Computed values

| Formula | Space group | Case | Method | Remark | Result |
|---|---|---|---|---|---|
| OH-terminated α-cristobalite SiO2(101) with 4.9 single Si-OH groups per nm² | - | band of the Sn-O stretch of OH bonded to Sn (one mode per cell) at the reacting site after the step Sn-O-H* + HfCl4 → Sn-O-HfCl3* + HCl (earlier: SnCl4 binds at O-H and loses Cl as HCl, then H2O replaces the grafted group's Cl with OH, releasing HCl (three times)), cell covering 1.6 square nanometres | rev-vdW-DF2 | not checked against measurements; the product may have lower forms | IIR per cell (E ⊥ surface) 2.9 km/mol |
| a bilayer of PtSSe (Se-Pt-S from the bottom) on PtSe2 in AbC BcA stacking | - | sites lettered from the bottom, anions in capitals, strained to a common lattice | r2SCAN+rVV10 | not checked against measurements | VBM energy at 0.24 of the way from Γ to K, with the vacuum level above the slab set to zero -6.344 eV; layer-resolved VBM weight (layer 1, numbered bottom to top) 57 %; layer-resolved VBM weight (layer 2, numbered bottom to top) 43 %; conduction-band minimum (CBM) located 0.75 of the way from Γ to K, measured from the upper-surface vacuum level -5.224 eV; fraction of the CBM state localized on layer 1 from the bottom 68 %; fraction of the CBM state localized on layer 2 from the bottom 32 % |
| titanium disilicide | Fddd | random substitution of titanium by zirconium, c = 24.8/100 per lattice site, or 74% relative to Ti sites only | r2SCAN on PBEsol geometries | - | Fermi-level DOS per atom 0.33 states/(eV atom) |
| HfO2 | Pca21 | Ti on Hf's site, charge -2, spin 1, about C1 symmetry, nucleus: Ti with 7 O at 2.15 to 2.40 Å, part of the defect and with the most spin | r2SCAN on HSE06 geometries | transition-metal guests' couplings missed their lab check; much of the isotropic part may be the PAW potential's error; the electron may be partly the host's own; the orbital term is left out, and may be large; in a test radical the isotropic part was over 25% off the all-electron value | isotropic hyperfine parameter a for ⁴⁷Ti 20.2 MHz |
| polar orthorhombic (Pca21) Hf0.5Zr0.5O2 with Ho on 12.5% of the cation sites and compensating vacancies on 3.12% of the O sites | - | stress-free, one quasi-random Hf14Zr14Ho4O62 cell | LDA | - | average clamped static dielectric constant 24.9; ε11^S (static, a = long axis) 20.9; clamped static relative permittivity along b 24.9; κ along the polar axis c (static, fixed strain) 28.8 |
| amorphous In-Ga-Zn oxide (In:Ga:Zn = 1:2:1) | - | O atom (bonded to 2 Ga and 1 Zn; 3.69 Å from the defect) at interstitial H (charge +1; as a hydroxyl; nearest metals Ga at 2.5 Å, Ga at 2.5 Å, Zn at 2.9 Å, In at 3.0 Å and In at 3.9 Å) | r2SCAN | such values missed their lab check; a learned potential made the glass | ¹⁷O NMR quadrupolar coupling parameter C_Q 5.15 MHz; asymmetry parameter η of the electric field gradient tensor 0.39 |
| F⁻-induced Mo–O bond scission in the MoO3 model cluster MoO2(OH)-OMoO2OH in water | - | no extra explicit H2O, [etchant] = 1 M, pathway where the new group coordinates to the metal first | ωB97M-V/SMD//B3LYP-D4 | this method missed its lab check; the vibrations don't confirm a saddle; the metal has fewer neighbors than in many solids, so may react far more easily than its film; the metal may hold too few waters; with so few waters the barrier may be far off; ωB97M-V's barriers on metals are below measured ones; forms with a further bridge, which can be much lower, were left out | Δ‡G at 25 °C (greatest increase from the reactants or any preceding local minimum) 22.6 kJ mol⁻¹; log10 k (Eyring, per bond, k in s⁻¹, 25 °C, 1 M etchant) 8.8 |
| β-gallium oxide | C2/m | point defect P_O, on O bonded to 3 Ga at 1.87 Å on average, magnetization 1 μB per cell at charge +2 and 0 μB per cell at charge +1, not the lowest-energy form at charge +2 | HISS | one charge is never the lowest (negative U); such values missed their lab check | E_rel (q = +2, from the q = +1 geometry) 1.14 eV; SHR in charge state +2, from the geometry of charge state +1 30; 1D effective phonon energy ħΩ, charge +2, +2/+1 CCD 32 meV; E_rel (q = +1, from the q = +2 geometry) 1.35 eV; SHR in charge state +1, from the geometry of charge state +2 33; 1D effective phonon energy ħΩ, charge +1, +2/+1 CCD 36 meV |